Calculated properties

Q: What does rev-vdW-DF2 give for the surface reaction Hf(NH)I₃_ads → Hf(NH)I₂_ads + I_ads on HfN(100), Hf/N termination?
A: The Hf-I distance in the transition state (breaking bond) is 5.18 Å, the magnitude of the transition state's imaginary frequency (rigid slab) is 13 cm-1, the net Bader charge on the adsorbate in the transition state is -1.15 e and the zero-point correction to the forward barrier is -0.01 eV.